Simulation summary

formula	space group	theory	electron effective mass along the a axis [m_e]	electron effective mass along b [m_e]	me* (⊥ ab) [m_e]
K3HoY2Se6	C2/m	r2SCAN+rVV10	0.47	0.47	0.73